First-principles data

Task: estimate the RPBE on r²SCAN+rVV10 geometries result for a shorted capacitor of wurtzite Al0.67Sc0.33N (0001) between Pt(111) electrodes (8 cation planes thick, ordered alloy with zigzag chains of the rarer cation, fcc Pt strained to fit the film, abrupt single-domain model, polarized from bottom to top, with one N vacancy in the layer of cation plane 6 from the bottom, one per 55 Å², neutral cell) (remark: not checked against measurements).
Answer: formation energy of a vacancy with respect to N₂ at 0 K, without correction 3.01 eV